formula	space group	method	result
ZnN$_2$H$_6$Se$_4$	P2$_1$, no. 4	r2SCAN+rVV10	⟨V$_{Bader}$⟩(Zn) 13.1 Å3; ⟨V$_{Bader}$⟩(N) 15.4 Å3; ⟨V$_{Bader}$⟩(H) 3.7 Å3; ⟨V$_{Bader}$⟩(Se) 30.8 Å3
HfCu$_2$Se$_3$	C2/m, no. 12	DFT (r2SCAN)	shear modulus of elasticity 26.2 GPa; Young's modulus E 67.6 GPa; Poisson's ratio 0.29; calculated density 7.18 g cm⁻³; bulk modulus under hydrostatic loading 50.6 GPa; universal anisotropy factor A$_U$ 0.59
PtMgTeO$_6$	P$\bar{3}$1c, no. 163	DFT (r2SCAN)	n(Pt 5d) per atom summed over filled states 7.6; band center ε_5d − E$_{VBM}$ of occupied Pt states -3.69 eV; n(Te 5s) per atom summed over filled states 0.8; band center ε_5s − E$_{VBM}$ of occupied Te states -10.11 eV; n(Te 5p) per atom summed over filled states 1.2; band center ε_5p − E$_{VBM}$ of occupied Te states -6.28 eV
AgGeNbO5	C2/c	r2SCAN shifted to the HSE06 gap	refractive index at 589 nm normal to the bc plane 2.10; b-axis refractive index at 589 nm 2.11; n$_c$(589 nm) 2.22